Computed values

* ScPt2In2 (P-3m1), (0001) surface: r2SCAN+rVV10 E_vac − EF 4.17 eV